Compound  System  Theory  Remark  Result
TaH₂I₃ + SiH₄ → TaH₃I₂ + SiH₃I (gas-phase ligand exchange)  -  transition-state theory with Eckart tunneling on PW6B95-D3(BJ)//ωB97X-D3(BJ)  not checked against measurements  base-10 logarithm of the limiting high-pressure rate constant k_∞ in cm³ molecule⁻¹ s⁻¹ at 100 °C -23.9; base-10 logarithm of the limiting high-pressure rate constant k_∞ in cm³ molecule⁻¹ s⁻¹ at 200 °C -21.8; base-10 logarithm of the limiting high-pressure rate constant k_∞ in cm³ molecule⁻¹ s⁻¹ at 300 °C -20.3; base-10 logarithm of the limiting high-pressure rate constant k_∞ in cm³ molecule⁻¹ s⁻¹ at 400 °C -19.3
Sn(CH₃)₄ + AlCl₃ → Sn(CH₃)₃Cl + Al(CH₃)Cl₂ (gas-phase ligand exchange)  -  transition-state theory with Eckart tunneling on PBE0-D3(BJ)//ωB97X-D3(BJ)  not checked against measurements; overstated, as the saddle lies below the reactants  base-10 logarithm of the limiting high-pressure rate constant k_∞ in cm³ molecule⁻¹ s⁻¹ at 100 °C -14.9; base-10 logarithm of the limiting high-pressure rate constant k_∞ in cm³ molecule⁻¹ s⁻¹ at 200 °C -14.8; base-10 logarithm of the limiting high-pressure rate constant k_∞ in cm³ molecule⁻¹ s⁻¹ at 300 °C -14.8; base-10 logarithm of the limiting high-pressure rate constant k_∞ in cm³ molecule⁻¹ s⁻¹ at 400 °C -14.7
gas-phase protolysis WH2Cp2 + CH3SH → WH(CH3S)Cp2 + H2  -  transition-state theory with Eckart tunneling on PBE0-D3(BJ)//ωB97X-D3(BJ)  the same calculation in ωB97M-V missed its lab check on rates  base-10 logarithm of the limiting high-pressure rate constant k_∞ in cm³ molecule⁻¹ s⁻¹ at 100 °C -41.8; base-10 logarithm of the limiting high-pressure rate constant k_∞ in cm³ molecule⁻¹ s⁻¹ at 200 °C -35.9; base-10 logarithm of the limiting high-pressure rate constant k_∞ in cm³ molecule⁻¹ s⁻¹ at 300 °C -32.1; base-10 logarithm of the limiting high-pressure rate constant k_∞ in cm³ molecule⁻¹ s⁻¹ at 400 °C -29.3
the gas-phase silylation IrCl3 + SiH2Cl2 → Ir(SiHCl2)Cl2 + HCl  -  transition-state theory with Eckart tunneling on CCSD(T)//ωB97X-D3(BJ)  not checked against measurements; a large T1 diagnostic; overstated, as the saddle lies below the reactants; strong spin-orbit coupling is left out; its basis overbinds saddles with such heavy atoms, so the barrier is probably too low  base-10 logarithm of the limiting high-pressure rate constant k_∞ in cm³ molecule⁻¹ s⁻¹ at 100 °C -9.6; base-10 logarithm of the limiting high-pressure rate constant k_∞ in cm³ molecule⁻¹ s⁻¹ at 200 °C -9.6; base-10 logarithm of the limiting high-pressure rate constant k_∞ in cm³ molecule⁻¹ s⁻¹ at 300 °C -10.0; base-10 logarithm of the limiting high-pressure rate constant k_∞ in cm³ molecule⁻¹ s⁻¹ at 400 °C -10.6
the gas-phase ligand exchange SiH2I2 + Ga(CH3)3 → SiHI2CH3 + GaH(CH3)2  -  transition-state theory with Eckart tunneling on CCSD(T)//ωB97X-D3(BJ)  not checked against measurements; its basis overbinds saddles with such heavy atoms, so the barrier is probably too low  base-10 logarithm of the limiting high-pressure rate constant k_∞ in cm³ molecule⁻¹ s⁻¹ at 100 °C -27.2; base-10 logarithm of the limiting high-pressure rate constant k_∞ in cm³ molecule⁻¹ s⁻¹ at 200 °C -24.7; base-10 logarithm of the limiting high-pressure rate constant k_∞ in cm³ molecule⁻¹ s⁻¹ at 300 °C -23.1; base-10 logarithm of the limiting high-pressure rate constant k_∞ in cm³ molecule⁻¹ s⁻¹ at 400 °C -21.9
the gas-phase protolysis WF5I + HI → WF4I2 + HF  -  transition-state theory with Eckart tunneling on CCSD(T)//ωB97X-D3(BJ)  the same calculation in ωB97M-V missed its lab check on rates; part of the path wasn't followed, so the barrier may be higher; its basis overbinds saddles with such heavy atoms, so the barrier is probably too low  base-10 logarithm of the limiting high-pressure rate constant k_∞ in cm³ molecule⁻¹ s⁻¹ at 100 °C -28.3; base-10 logarithm of the limiting high-pressure rate constant k_∞ in cm³ molecule⁻¹ s⁻¹ at 200 °C -25.2; base-10 logarithm of the limiting high-pressure rate constant k_∞ in cm³ molecule⁻¹ s⁻¹ at 300 °C -23.1; base-10 logarithm of the limiting high-pressure rate constant k_∞ in cm³ molecule⁻¹ s⁻¹ at 400 °C -21.7
Ti(CH₃)Cl₃ + Zn(C₂H₅)₂ → Ti(C₂H₅)Cl₃ + Zn(C₂H₅)(CH₃) (gas-phase ligand exchange)  -  transition-state theory with Eckart tunneling on PW6B95-D3(BJ)//ωB97X-D3(BJ)  not checked against measurements; a lower saddle may exist  base-10 logarithm of the limiting high-pressure rate constant k_∞ in cm³ molecule⁻¹ s⁻¹ at 100 °C -18.4; base-10 logarithm of the limiting high-pressure rate constant k_∞ in cm³ molecule⁻¹ s⁻¹ at 200 °C -17.9; base-10 logarithm of the limiting high-pressure rate constant k_∞ in cm³ molecule⁻¹ s⁻¹ at 300 °C -17.6; base-10 logarithm of the limiting high-pressure rate constant k_∞ in cm³ molecule⁻¹ s⁻¹ at 400 °C -17.4
Ti(CH₃)Cl₃ + SiH₂Cl₂ → TiHCl₃ + SiHCl₂CH₃ (gas-phase ligand exchange)  -  transition-state theory with Eckart tunneling on ωB97M-V//ωB97X-D3(BJ)  not checked against measurements  base-10 logarithm of the limiting high-pressure rate constant k_∞ in cm³ molecule⁻¹ s⁻¹ at 100 °C -32.3; base-10 logarithm of the limiting high-pressure rate constant k_∞ in cm³ molecule⁻¹ s⁻¹ at 200 °C -28.8; base-10 logarithm of the limiting high-pressure rate constant k_∞ in cm³ molecule⁻¹ s⁻¹ at 300 °C -26.6; base-10 logarithm of the limiting high-pressure rate constant k_∞ in cm³ molecule⁻¹ s⁻¹ at 400 °C -25.0
the gas-phase silylation YCp3 + SiH4 → Y(SiH3)Cp2 + CpH  -  transition-state theory with Eckart tunneling on ωB97M-V//ωB97X-D3(BJ)  not checked against measurements  base-10 logarithm of the limiting high-pressure rate constant k_∞ in cm³ molecule⁻¹ s⁻¹ at 100 °C -32.2; base-10 logarithm of the limiting high-pressure rate constant k_∞ in cm³ molecule⁻¹ s⁻¹ at 200 °C -28.1; base-10 logarithm of the limiting high-pressure rate constant k_∞ in cm³ molecule⁻¹ s⁻¹ at 300 °C -25.4; base-10 logarithm of the limiting high-pressure rate constant k_∞ in cm³ molecule⁻¹ s⁻¹ at 400 °C -23.4
gas-phase ligand exchange Cu(iPr-amd) + SiH(CH3)3 → CuH + Si(CH3)3(N(C(CH3)(NCH(CH3)2))(CH(CH3)2))  iPr-amd: N,N'-diisopropylacetamidinate  transition-state theory with Eckart tunneling on PBE0-D3(BJ)//ωB97X-D3(BJ)  not checked against measurements  base-10 logarithm of the limiting high-pressure rate constant k_∞ in cm³ molecule⁻¹ s⁻¹ at 100 °C -16.9; base-10 logarithm of the limiting high-pressure rate constant k_∞ in cm³ molecule⁻¹ s⁻¹ at 200 °C -16.8; base-10 logarithm of the limiting high-pressure rate constant k_∞ in cm³ molecule⁻¹ s⁻¹ at 300 °C -16.6; base-10 logarithm of the limiting high-pressure rate constant k_∞ in cm³ molecule⁻¹ s⁻¹ at 400 °C -16.5
the gas-phase ligand exchange RhCl(CO)2 + SiF4 → RhF(CO)2 + SiClF3  -  transition-state theory with Eckart tunneling on PBE0-D3(BJ)//ωB97X-D3(BJ)  not checked against measurements; in ωB97M-V at 300 °C it's limited by the products' separation, so only an upper bound; overstated, as the saddle lies below the reactants  base-10 logarithm of the limiting high-pressure rate constant k_∞ in cm³ molecule⁻¹ s⁻¹ at 100 °C -25.3; base-10 logarithm of the limiting high-pressure rate constant k_∞ in cm³ molecule⁻¹ s⁻¹ at 200 °C -21.8; base-10 logarithm of the limiting high-pressure rate constant k_∞ in cm³ molecule⁻¹ s⁻¹ at 300 °C -19.4; base-10 logarithm of the limiting high-pressure rate constant k_∞ in cm³ molecule⁻¹ s⁻¹ at 400 °C -17.8
gas-phase formation of BBr₂N(CH₃)₂ and HBr from BBr₃ and HN(CH₃)₂ by protonolysis  -  transition-state theory with Eckart tunneling on PBE0-D3(BJ)//ωB97X-D3(BJ)  the same calculation in ωB97M-V missed its lab check on rates; overstated, as the saddle lies below the reactants  base-10 logarithm of the limiting high-pressure rate constant k_∞ in cm³ molecule⁻¹ s⁻¹ at 100 °C -10.6; base-10 logarithm of the limiting high-pressure rate constant k_∞ in cm³ molecule⁻¹ s⁻¹ at 200 °C -11.5; base-10 logarithm of the limiting high-pressure rate constant k_∞ in cm³ molecule⁻¹ s⁻¹ at 300 °C -12.1; base-10 logarithm of the limiting high-pressure rate constant k_∞ in cm³ molecule⁻¹ s⁻¹ at 400 °C -12.4
NiCl₂ + SiH(CH₃)₃ → NiHCl + SiCl(CH₃)₃ (gas-phase ligand exchange)  -  transition-state theory with Eckart tunneling on PW6B95-D3(BJ)//ωB97X-D3(BJ)  not checked against measurements  base-10 logarithm of the limiting high-pressure rate constant k_∞ in cm³ molecule⁻¹ s⁻¹ at 100 °C -18.3; base-10 logarithm of the limiting high-pressure rate constant k_∞ in cm³ molecule⁻¹ s⁻¹ at 200 °C -17.3; base-10 logarithm of the limiting high-pressure rate constant k_∞ in cm³ molecule⁻¹ s⁻¹ at 300 °C -16.7; base-10 logarithm of the limiting high-pressure rate constant k_∞ in cm³ molecule⁻¹ s⁻¹ at 400 °C -16.2
ReCl₅ + Al(CH₃)₃ → Re(CH₃)Cl₄ + Al(CH₃)₂Cl (gas-phase ligand exchange)  -  transition-state theory with Eckart tunneling on ωB97M-V//ωB97X-D3(BJ)  not checked against measurements; in ωB97M-V at 300 °C it's limited by collisions, so only an upper bound; a far lower saddle may exist; overstated, as the saddle lies below the reactants; a second search found a slower path, over a saddle; strong spin-orbit coupling is left out  base-10 logarithm of the limiting high-pressure rate constant k_∞ in cm³ molecule⁻¹ s⁻¹ at 100 °C -9.5; base-10 logarithm of the limiting high-pressure rate constant k_∞ in cm³ molecule⁻¹ s⁻¹ at 200 °C -9.5; base-10 logarithm of the limiting high-pressure rate constant k_∞ in cm³ molecule⁻¹ s⁻¹ at 300 °C -9.5; base-10 logarithm of the limiting high-pressure rate constant k_∞ in cm³ molecule⁻¹ s⁻¹ at 400 °C -9.8
formation of RhH(CH₂CHCH₂)(CH₃)(CO)₂ from Rh(CH₂CHCH₂)(CO)₂ and CH₄ by gas-phase oxidative addition  -  transition-state theory with Eckart tunneling on PBE0-D3(BJ)//ωB97X-D3(BJ)  the same calculation in ωB97M-V missed its lab check on rates; may be far slower at low pressure  base-10 logarithm of the limiting high-pressure rate constant k_∞ in cm³ molecule⁻¹ s⁻¹ at 100 °C -35.1; base-10 logarithm of the limiting high-pressure rate constant k_∞ in cm³ molecule⁻¹ s⁻¹ at 200 °C -30.4; base-10 logarithm of the limiting high-pressure rate constant k_∞ in cm³ molecule⁻¹ s⁻¹ at 300 °C -27.3; base-10 logarithm of the limiting high-pressure rate constant k_∞ in cm³ molecule⁻¹ s⁻¹ at 400 °C -25.1
gas-phase oxidative addition of H₂O at Rh(hfac)(CO)₂ to form RhH(hfac)(OH)(CO)₂  hfac: hexafluoroacetylacetonate  transition-state theory with Eckart tunneling on ωB97M-V//ωB97X-D3(BJ)  this method missed its lab check on rates; may be far slower at low pressure  base-10 logarithm of the limiting high-pressure rate constant k_∞ in cm³ molecule⁻¹ s⁻¹ at 100 °C -38.0; base-10 logarithm of the limiting high-pressure rate constant k_∞ in cm³ molecule⁻¹ s⁻¹ at 200 °C -32.7; base-10 logarithm of the limiting high-pressure rate constant k_∞ in cm³ molecule⁻¹ s⁻¹ at 300 °C -29.2; base-10 logarithm of the limiting high-pressure rate constant k_∞ in cm³ molecule⁻¹ s⁻¹ at 400 °C -26.7
gas-phase allyl/chloride exchange between (C5H5)Ni(C3H5) and BCl₃, forming (C5H5)NiCl and BCl₂CH₂CHCH₂  -  transition-state theory with Eckart tunneling on r2SCAN-D4//ωB97X-D3(BJ)  not checked against measurements; spin-contaminated; needs a change of spin, so may be far slower  log10 k (k in cm³ molecule⁻¹ s⁻¹, 100 °C, singlet path, high-pressure limit) -22.5; log10 k (k in cm³ molecule⁻¹ s⁻¹, 200 °C, singlet path, high-pressure limit) -20.9; log10 k (k in cm³ molecule⁻¹ s⁻¹, 300 °C, singlet path, high-pressure limit) -19.9; log10 k (k in cm³ molecule⁻¹ s⁻¹, 400 °C, singlet path, high-pressure limit) -19.1
gas-phase silylation MoH2(EtCp)2 + SiH4 → MoH2(EtCp)(SiH3) + EtCpH  EtCpH: 1-ethylcyclopentadiene  transition-state theory with Eckart tunneling on PW6B95-D3(BJ)//ωB97X-D3(BJ)  not checked against measurements; part of the path wasn't followed, so the barrier may be higher; needs a change of spin, so may be far slower  log10 k (k in cm³ molecule⁻¹ s⁻¹, 100 °C, singlet path, high-pressure limit) -42.7; log10 k (k in cm³ molecule⁻¹ s⁻¹, 200 °C, singlet path, high-pressure limit) -34.8; log10 k (k in cm³ molecule⁻¹ s⁻¹, 300 °C, singlet path, high-pressure limit) -29.8; log10 k (k in cm³ molecule⁻¹ s⁻¹, 400 °C, singlet path, high-pressure limit) -27.0
the gas-phase ligand exchange BCl(CH3)2 + Al(CH3)3 → B(CH3)3 + Al(CH3)2Cl  -  transition-state theory with Eckart tunneling on PW6B95-D3(BJ)//ωB97X-D3(BJ)  not checked against measurements; overstated, as the saddle lies below the reactants  base-10 logarithm of the limiting high-pressure rate constant k_∞ in cm³ molecule⁻¹ s⁻¹ at 100 °C -13.1; base-10 logarithm of the limiting high-pressure rate constant k_∞ in cm³ molecule⁻¹ s⁻¹ at 200 °C -13.5; base-10 logarithm of the limiting high-pressure rate constant k_∞ in cm³ molecule⁻¹ s⁻¹ at 300 °C -13.7; base-10 logarithm of the limiting high-pressure rate constant k_∞ in cm³ molecule⁻¹ s⁻¹ at 400 °C -13.8
the gas-phase protolysis TaHCp2Cl2 + HCl → TaCp2Cl3 + H2  -  transition-state theory with Eckart tunneling on ωB97M-V//ωB97X-D3(BJ)  this method missed its lab check on rates  base-10 logarithm of the limiting high-pressure rate constant k_∞ in cm³ molecule⁻¹ s⁻¹ at 100 °C -28.4; base-10 logarithm of the limiting high-pressure rate constant k_∞ in cm³ molecule⁻¹ s⁻¹ at 200 °C -25.3; base-10 logarithm of the limiting high-pressure rate constant k_∞ in cm³ molecule⁻¹ s⁻¹ at 300 °C -23.3; base-10 logarithm of the limiting high-pressure rate constant k_∞ in cm³ molecule⁻¹ s⁻¹ at 400 °C -21.8
gas-phase formation of Si(OCH₃)₃(OCHO) and CH₃OH from Si(OCH₃)₄ and HCOOH by protonolysis  -  transition-state theory with Eckart tunneling on ωB97M-V//ωB97X-D3(BJ)  this method missed its lab check on rates  base-10 logarithm of the limiting high-pressure rate constant k_∞ in cm³ molecule⁻¹ s⁻¹ at 100 °C -21.5; base-10 logarithm of the limiting high-pressure rate constant k_∞ in cm³ molecule⁻¹ s⁻¹ at 200 °C -20.3; base-10 logarithm of the limiting high-pressure rate constant k_∞ in cm³ molecule⁻¹ s⁻¹ at 300 °C -19.4; base-10 logarithm of the limiting high-pressure rate constant k_∞ in cm³ molecule⁻¹ s⁻¹ at 400 °C -18.8
gas-phase oxidative addition WCp2 + NH3 → WH(NH2)Cp2  -  transition-state theory with Eckart tunneling on r2SCAN-D4//ωB97X-D3(BJ)  the same calculation in ωB97M-V missed its lab check on rates; needs a change of spin, so may be far slower; another path, which needs no crossing of spins, may set the rate; may be far slower at low pressure; strong spin-orbit coupling is left out  log10 k (k in cm³ molecule⁻¹ s⁻¹, 100 °C, singlet path, high-pressure limit) -16.9; log10 k (k in cm³ molecule⁻¹ s⁻¹, 200 °C, singlet path, high-pressure limit) -16.3; log10 k (k in cm³ molecule⁻¹ s⁻¹, 300 °C, singlet path, high-pressure limit) -15.7; log10 k (k in cm³ molecule⁻¹ s⁻¹, 400 °C, singlet path, high-pressure limit) -15.3
gas-phase formation of GeH₃SCH₃ and H₂ from GeH₄ and CH₃SH by protonolysis  -  transition-state theory with Eckart tunneling on CCSD(T)//ωB97X-D3(BJ)  the same calculation in ωB97M-V missed its lab check on rates; its basis overbinds saddles with such heavy atoms, so the barrier is probably too low  base-10 logarithm of the limiting high-pressure rate constant k_∞ in cm³ molecule⁻¹ s⁻¹ at 100 °C -43.1; base-10 logarithm of the limiting high-pressure rate constant k_∞ in cm³ molecule⁻¹ s⁻¹ at 200 °C -37.0; base-10 logarithm of the limiting high-pressure rate constant k_∞ in cm³ molecule⁻¹ s⁻¹ at 300 °C -32.8; base-10 logarithm of the limiting high-pressure rate constant k_∞ in cm³ molecule⁻¹ s⁻¹ at 400 °C -29.7
gas-phase protolysis Ti(N(CH3)2)3Cp + N2H4 → Ti(N(CH3)2)3(NH2NH) + CpH  -  transition-state theory with Eckart tunneling on ωB97M-V//ωB97X-D3(BJ)  this method missed its lab check on rates; part of the path wasn't followed, so the barrier may be higher  base-10 logarithm of the limiting high-pressure rate constant k_∞ in cm³ molecule⁻¹ s⁻¹ at 100 °C -26.5; base-10 logarithm of the limiting high-pressure rate constant k_∞ in cm³ molecule⁻¹ s⁻¹ at 200 °C -24.1; base-10 logarithm of the limiting high-pressure rate constant k_∞ in cm³ molecule⁻¹ s⁻¹ at 300 °C -22.5; base-10 logarithm of the limiting high-pressure rate constant k_∞ in cm³ molecule⁻¹ s⁻¹ at 400 °C -21.3
the gas-phase reaction MoO2(acac)2 + cyclo[NHSiH2NHSiH2] → MoO2(cyclo[NSiH2NHSiH2])(acac) + Hacac  second reactant: a molecular model of a silazane ring of two Si; surface modeled: silicon nitride; Hacac: acetylacetone (enol), acac: acetylacetonate  transition-state theory with Eckart tunneling on ωB97M-V//ωB97X-D3(BJ) (ωB97X-V for some structures)  not checked against measurements; a structure keeps a stray imaginary mode  base-10 logarithm of the limiting high-pressure rate constant k_∞ in cm³ molecule⁻¹ s⁻¹ at 100 °C -17.2; base-10 logarithm of the limiting high-pressure rate constant k_∞ in cm³ molecule⁻¹ s⁻¹ at 200 °C -16.9; base-10 logarithm of the limiting high-pressure rate constant k_∞ in cm³ molecule⁻¹ s⁻¹ at 300 °C -16.6; base-10 logarithm of the limiting high-pressure rate constant k_∞ in cm³ molecule⁻¹ s⁻¹ at 400 °C -16.4
SiHCl₃ + SnCl₄ → SiCl₄ + SnHCl₃ (gas-phase ligand exchange)  -  transition-state theory with Eckart tunneling on r2SCAN-D4//ωB97X-D3(BJ)  not checked against measurements  base-10 logarithm of the limiting high-pressure rate constant k_∞ in cm³ molecule⁻¹ s⁻¹ at 100 °C -34.0; base-10 logarithm of the limiting high-pressure rate constant k_∞ in cm³ molecule⁻¹ s⁻¹ at 200 °C -30.0; base-10 logarithm of the limiting high-pressure rate constant k_∞ in cm³ molecule⁻¹ s⁻¹ at 300 °C -27.4; base-10 logarithm of the limiting high-pressure rate constant k_∞ in cm³ molecule⁻¹ s⁻¹ at 400 °C -25.5
reaction GaF₃(g) + SiHCl₃(g) → Ga(SiCl₃)F₂(g) + HF(g)  -  transition-state theory with Eckart tunneling on PW6B95-D3(BJ)//ωB97X-D3(BJ)  not checked against measurements  base-10 logarithm of the limiting high-pressure rate constant k_∞ in cm³ molecule⁻¹ s⁻¹ at 100 °C -31.5; base-10 logarithm of the limiting high-pressure rate constant k_∞ in cm³ molecule⁻¹ s⁻¹ at 200 °C -27.9; base-10 logarithm of the limiting high-pressure rate constant k_∞ in cm³ molecule⁻¹ s⁻¹ at 300 °C -25.5; base-10 logarithm of the limiting high-pressure rate constant k_∞ in cm³ molecule⁻¹ s⁻¹ at 400 °C -23.8
gas-phase abstraction Rh(acac)(cod) + CH3 → Rh(CH3C(O)CHC(CH2)O)(cod) + CH4  acac: acetylacetonate, cod: 1,5-cyclooctadiene  transition-state theory with Eckart tunneling on PW6B95-D3(BJ)//ωB97X-D3(BJ)  not checked against measurements  base-10 logarithm of the limiting high-pressure rate constant k_∞ in cm³ molecule⁻¹ s⁻¹ at 100 °C -16.7; base-10 logarithm of the limiting high-pressure rate constant k_∞ in cm³ molecule⁻¹ s⁻¹ at 200 °C -16.0; base-10 logarithm of the limiting high-pressure rate constant k_∞ in cm³ molecule⁻¹ s⁻¹ at 300 °C -15.5; base-10 logarithm of the limiting high-pressure rate constant k_∞ in cm³ molecule⁻¹ s⁻¹ at 400 °C -15.1
the gas-phase protolysis Pt(CH3)3Cp + N2H4 → Pt(NH2NH)(CH3)3 + CpH  -  transition-state theory with Eckart tunneling on PW6B95-D3(BJ)//ωB97X-D3(BJ)  the same calculation in ωB97M-V missed its lab check on rates  base-10 logarithm of the limiting high-pressure rate constant k_∞ in cm³ molecule⁻¹ s⁻¹ at 100 °C -30.0; base-10 logarithm of the limiting high-pressure rate constant k_∞ in cm³ molecule⁻¹ s⁻¹ at 200 °C -27.0; base-10 logarithm of the limiting high-pressure rate constant k_∞ in cm³ molecule⁻¹ s⁻¹ at 300 °C -24.9; base-10 logarithm of the limiting high-pressure rate constant k_∞ in cm³ molecule⁻¹ s⁻¹ at 400 °C -23.5
SnH₃(CH₃) + SiH₄ → SnH₄ + SiH₃CH₃ (gas-phase ligand exchange)  -  transition-state theory with Eckart tunneling on PW6B95-D3(BJ)//ωB97X-D3(BJ)  not checked against measurements  base-10 logarithm of the limiting high-pressure rate constant k_∞ in cm³ molecule⁻¹ s⁻¹ at 100 °C -50.0; base-10 logarithm of the limiting high-pressure rate constant k_∞ in cm³ molecule⁻¹ s⁻¹ at 200 °C -42.2; base-10 logarithm of the limiting high-pressure rate constant k_∞ in cm³ molecule⁻¹ s⁻¹ at 300 °C -37.0; base-10 logarithm of the limiting high-pressure rate constant k_∞ in cm³ molecule⁻¹ s⁻¹ at 400 °C -33.4
gas-phase protolysis Mo(CH2CHCH2)Cp(CO)2 + HN(CH3)2 → Mo(N(CH3)2)Cp(CO)2 + CH3CHCH2  -  transition-state theory with Eckart tunneling on PW6B95-D3(BJ)//ωB97X-D3(BJ)  the same calculation in ωB97M-V missed its lab check on rates  base-10 logarithm of the limiting high-pressure rate constant k_∞ in cm³ molecule⁻¹ s⁻¹ at 100 °C -30.4; base-10 logarithm of the limiting high-pressure rate constant k_∞ in cm³ molecule⁻¹ s⁻¹ at 200 °C -27.2; base-10 logarithm of the limiting high-pressure rate constant k_∞ in cm³ molecule⁻¹ s⁻¹ at 300 °C -25.1; base-10 logarithm of the limiting high-pressure rate constant k_∞ in cm³ molecule⁻¹ s⁻¹ at 400 °C -23.5
gas-phase formation of MoOClI₃ and HCl from MoOCl₂I₂ and HI by protonolysis  -  transition-state theory with Eckart tunneling on r2SCAN-D4//ωB97X-D3(BJ)  the same calculation in ωB97M-V missed its lab check on rates  base-10 logarithm of the limiting high-pressure rate constant k_∞ in cm³ molecule⁻¹ s⁻¹ at 100 °C -19.1; base-10 logarithm of the limiting high-pressure rate constant k_∞ in cm³ molecule⁻¹ s⁻¹ at 200 °C -18.1; base-10 logarithm of the limiting high-pressure rate constant k_∞ in cm³ molecule⁻¹ s⁻¹ at 300 °C -17.3; base-10 logarithm of the limiting high-pressure rate constant k_∞ in cm³ molecule⁻¹ s⁻¹ at 400 °C -16.8